Simulation summary

We ran r2SCAN meta-GGA on Ga₈Pt₂Rh in C2/m and found that its absorption cross section per unit volume of a small sphere in water from 400 to 700 nm is 14 μm²/μm³ and its absorption cross section per unit volume of a small sphere in water from 700 to 1350 nm is 4.6 μm²/μm³. We ran r2SCAN meta-GGA on Mg3Pd3Sn in Cmmm and found that its absorption cross section per unit volume of a small sphere in water from 400 to 700 nm is 31 μm²/μm³ and its absorption cross section per unit volume of a small sphere in water from 700 to 1350 nm is 4.0 μm²/μm³. When SrMgZn17 in R3m is calculated with r2SCAN meta-GGA, the absorption cross section per unit volume of a small sphere in water from 400 to 700 nm is 7.7 μm²/μm³ and the absorption cross section per unit volume of a small sphere in water from 700 to 1350 nm is 2.6 μm²/μm³. When CaNbRu2 in P4/mmm is calculated with r2SCAN meta-GGA, the absorption cross section per unit volume of a small sphere in water from 400 to 700 nm is 12 μm²/μm³ and the absorption cross section per unit volume of a small sphere in water from 700 to 1350 nm is 5.3 μm²/μm³.